Computed values

| Crystal | Space group | System | Functional | Computed band gap [eV] | expt. |
|---|---|---|---|---|---|
| AgSbS | Pmn2_1, No. 31 | at the lattice parameters of CuSbS | HSE06 hybrid DFT | 0.00 | - |
| Sb2SSeTe | P2_1/m, No. 11 | (010) plane strained biaxially by +3% | HSEsol | 0.67 | - |
| Ba2MgS3 | P-3m1, No. 164 | at the lattice parameters of Sr2MgS3 | HSE06 hybrid DFT | 2.55 | - |
| Li2TlPO4 | I-42m | - | HISS+SOC | 4.75 | - |
| wurtzite zinc(II) sulfide | P6_3mc, No. 186 | - | HSE06 hybrid DFT | 3.47 | band gap 3.91 eV (2H, 2 K, gap at Gamma) |
| BeCN2 | I-4m2, No. 119 | biaxially strained by +4.5% in the (001) plane, cell otherwise fixed | DFT (PBEsol) | 3.76 | - |
| Zn3MoN4 | Pmn2_1, No. 31 | (001) plane strained biaxially by -3% | HSE06 hybrid DFT | 3.21 | - |
| ordered Si0.5Ge0.5O2 | I-4m2, No. 119 | - | rSCAN | 4.15 | - |
| indium(III) phosphide | - | biaxially strained by +2% in the (110) plane, cell otherwise fixed | r2SCAN meta-GGA | 0.71 | unstrained InP (F-43m): band gap 1.35 eV (300 K) |
| Zr2TiMoN4 | I4/mmm | - | HSE06 hybrid DFT | 0.00 | - |
| Ga3BP4 | P-4m2 | +2.25% biaxial strain in the (001) plane, other dimensions held | DSH | 1.56 | - |
| Ba5V4O15 | P-3m1, No. 164 | at the lattice parameters of Ba5Nb4O15 | HSE06 hybrid DFT | 2.60 | - |
| Li4CuNBr2 | Immm, No. 71 | - | DFT (PBEsol) | 1.06 | - |
| InAl5N6 | P31m, No. 157 | - | DFT-LDA | 3.21 | - |
| B2PN | R3m, No. 160 | - | PBE0 | 1.90 | - |
| LaLu2F3At6 | Cm, No. 8 | - | BEEF-vdW | 2.03 | - |
| Pb2HfZrO6 | P1 | at 6 GPa | HSE06 hybrid DFT | 3.58 | - |
| Ta3NbV4Al4 | Pmm2, No. 25 | - | DFT (PBEsol) | 0.00 | - |
| YPd2Al3 | P6/mmm, No. 191 | (10-10) plane strained biaxially by -1.5% | v2-sregTM | 0.00 | - |
| K3GeSe3 | C2/m, No. 12 | biaxially strained by -3.6% in the (010) plane, cell otherwise fixed | HSE06 hybrid DFT | 2.93 | - |
| CoPtSi4 | P4/mmm, No. 123 | under an applied pressure of 3 GPa | HSE06 hybrid DFT | 0.00 | - |
| Zr2TiC3 | Immm, No. 71 | - | MS-B86bl | 0.00 | - |
| Ag2CdSiSe4 | I-42m, No. 121 | [001] axis strained by +1%, remaining dimensions unchanged | rMS-RPBEl | 0.59 | - |
| BeZnTe2 | P-4m2, No. 115 | - | r²SCAN+D4 | 2.06 | - |
| BaSrS2O8 | R-3, No. 148 | at the lattice parameters of BaSrSe2O8 | AM05 | 5.64 | - |
| NaKS | P4/nmm, No. 129 | - | DFT (PBEsol) | 1.78 | - |
| Zr2SnGeO8 | Cmmm, No. 65 | - | vdW-DF3-opt2 | 1.67 | - |
| BeCd2Te3 | P3m1, No. 156 | at the lattice parameters of BeZn2Te3 | evGW@r²SCAN | 2.55 | - |
| LaCu2Zn2 | Fmmm, No. 69 | - | HSE06 hybrid DFT | 0.00 | - |
| Rb2Ag2SeTe | P-6m2, No. 187 | biaxially strained by -3% in the (10-10) plane, cell otherwise fixed | ωB97X | 4.82 | - |
| Sn5Ge4C3 | Cm, No. 8 | - | HSE06 hybrid DFT | 0.00 | - |
| SrMgCu2Ag2 | P-3m1 | on the lattice of SrMgCu2Zn2 | r²SCAN+SOC | 0.00 | - |